DFT results

Within DFT (r2SCAN), LaCo₃O₆ [Cmcm, orthorhombic] is found to have a formation energy of -1.96 eV per atom.